Simulation summary

Crystal; Space group; Functional; Result
GaHgSbTe; R3m; the study of doping limits (r2SCAN+rVV10, against HSE06's band edges); "n-type doping limit below the conduction band minimum -0.34 eV; p-type pinning energy relative to the VBM 0.17 eV"
Ga6Ba5O14; Cmc2_1; the study of doping limits (r2SCAN, against HSE06's band edges); n-type doping limit below the conduction band minimum 0.58 eV
chalcopyrite GaCuSe2; -; the study of doping limits (r2SCAN, against HSE06's band edges); "n-type doping limit below the conduction band minimum 0.43 eV; p-type pinning energy relative to the VBM -0.33 eV"
Bi2ErO4Cl; P4/mmm; the study of doping limits (r2SCAN, against HSE06's band edges); "n-type doping limit below the conduction band minimum -0.72 eV; p-type pinning energy relative to the VBM 0.92 eV"
Sn4TiO10; P-1; the study of doping limits (r2SCAN, against HSE06's band edges); "n-type doping limit below the conduction band minimum -0.74 eV; p-type pinning energy relative to the VBM 1.04 eV"
Zr7Ba2O16; R-3; the study of doping limits (r2SCAN, against HSE06's band edges); "n-type doping limit below the conduction band minimum 0.46 eV; p-type pinning energy relative to the VBM 1.65 eV"
NaGaTe2; I4/mcm; the study of doping limits (r2SCAN+rVV10, against HSE06's band edges); "n-type doping limit below the conduction band minimum -0.18 eV; p-type pinning energy relative to the VBM -0.24 eV; lesser of the p-type doping limit above EV and the n-type doping limit below EC -0.24 eV"
Sm3TaO7; C2221; the study of doping limits (r2SCAN, against HSE06's band edges); "n-type doping limit below the conduction band minimum 0.77 eV; p-type pinning energy relative to the VBM 1.23 eV"
InI2Br; P1; the study of doping limits (r2SCAN+rVV10, against HSE06's band edges); n-type doping limit below the conduction band minimum -0.13 eV
AlBa3Sb3; Cmce; the study of doping limits (r2SCAN, against HSE06's band edges); "n-type doping limit below the conduction band minimum -0.16 eV; p-type pinning energy relative to the VBM -0.04 eV; max(n-type doping limit below CBM, p-type doping limit above VBM) -0.04 eV"
Al2SrSb2O7; R32; the study of doping limits (r2SCAN, against HSE06's band edges); n-type doping limit below the conduction band minimum 0.66 eV
Ge3Te2Se; P-3m1; the study of doping limits (r2SCAN+rVV10, against HSE06's band edges); "n-type doping limit below the conduction band minimum 0.508 eV; p-type pinning energy relative to the VBM -0.78 eV"
normal spinel In2MgS4; -; the study of doping limits (r2SCAN, against HSE06's band edges); "n-type doping limit below the conduction band minimum 0.26 eV; p-type pinning energy relative to the VBM 1.32 eV"
KGe3P3; Pmc2_1; the study of doping limits (r2SCAN, against HSE06's band edges); "n-type doping limit below the conduction band minimum 0.41 eV; p-type pinning energy relative to the VBM 0.89 eV; lesser of the p-type doping limit above EV and the n-type doping limit below EC 0.41 eV"
CuCaAs; P6_3/mmc; the study of doping limits (r2SCAN, against HSE06's band edges); "n-type doping limit below the conduction band minimum 0.583 eV; p-type pinning energy relative to the VBM -1.76 eV"
PbK2O2; P-1; the study of doping limits (r2SCAN, against HSE06's band edges); "n-type doping limit below the conduction band minimum -0.18 eV; p-type pinning energy relative to the VBM 0.19 eV"
In4GeS4; Pa-3; the study of doping limits (r2SCAN, against HSE06's band edges); n-type doping limit below the conduction band minimum -0.39 eV
KCuHfTe3; P21/m; the study of doping limits (r2SCAN+rVV10, against HSE06's band edges); "n-type doping limit below the conduction band minimum -0.19 eV; p-type pinning energy relative to the VBM -0.75 eV"
BeZn3Te4; P-43m; the study of doping limits (r2SCAN, against HSE06's band edges); "n-type doping limit below the conduction band minimum 0.98 eV; p-type pinning energy relative to the VBM -0.64 eV"
Ga2GeS; I-42d; the study of doping limits (r2SCAN, against HSE06's band edges); "n-type doping limit below the conduction band minimum 0.29 eV; p-type pinning energy relative to the VBM 0.21 eV"
Ga4CdP4S; R3m; the study of doping limits (r2SCAN, against HSE06's band edges); "n-type doping limit below the conduction band minimum 0.43 eV; p-type pinning energy relative to the VBM 0.14 eV; max(n-type doping limit below CBM, p-type doping limit above VBM) 0.43 eV"
CrCdO4; Cmcm; the study of doping limits (r2SCAN, against HSE06's band edges); "n-type doping limit below the conduction band minimum -0.12 eV; p-type pinning energy relative to the VBM 1.75 eV; lesser of the p-type doping limit above EV and the n-type doping limit below EC -0.12 eV"
Ti2Sr2O5Cl2; I4/mmm; the study of doping limits (r2SCAN+rVV10, against HSE06's band edges); n-type doping limit below the conduction band minimum 0.12 eV
Sr3SbBO3; P6_3/mmc; the study of doping limits (r2SCAN, against HSE06's band edges); "n-type doping limit below the conduction band minimum 0.18 eV; p-type pinning energy relative to the VBM -0.32 eV"